First-principles data

Calculations on the (001) surface plane of Ca2ScO3 (space group Immm) (4.9 Å thick) with PBEsol yield a surface energy of 1.03 J/m2.

With r2SCAN, we obtain for a neutral Sn vacancy (site 3 of 4) in Sr3Cu2Sn7 (space group P2/m) (24-atom cell, from the pure elements) (remark: doubtful) a formation energy of 0.70 eV.

Calculations on LaPt4Pd (space group P6/mmm) with r2SCAN yield a density of 15.27 g/cm³, a mean distance to the nearest neighbour of 2.768 Å, a lattice constant a of 5.404 Å, a lattice constant c of 8.822 Å and a mean distance from Pd to its 6 nearest neighbours of 2.708 Å.

With r2SCAN, we obtain for a neutral Al vacancy in NbAlC (space group P4/nmm) (48-atom cell, from the pure elements) a formation energy of 0.34 eV.